## gas-phase dissociative ionization e⁻ + SiF4(thf) → SiF3(thf)⁺ + F + 2 e⁻, thf: tetrahydrofuran
r2SCAN-D4//ωB97X-D3(BJ) results
remark: not checked against measurements
thermochemical threshold at 0 K: 11.79 eV

## gas-phase ion-pair formation e⁻ + SiCl2(SMe2) → SiCl2⁻ + Me2S⁺ + e⁻
ωB97M-V//ωB97X-D3(BJ) results
remark: not checked against measurements
thermochemical threshold at 0 K: 8.20 eV

## the gas-phase dissociative electron attachment e⁻ + GaF3(NCMe) → GaF3⁻ + MeCN, NCMe: acetonitrile
ωB97M-V//ωB97X-D3(BJ) results
remark: not checked against measurements
thermochemical threshold at 0 K: -0.70 eV

## F atom elimination from NbF₅ upon gas-phase electron capture to leave the NbF₄⁻ anion
ωB97M-V//ωB97X-D3(BJ) results
remark: not checked against measurements
thermochemical threshold at 0 K: 3.57 eV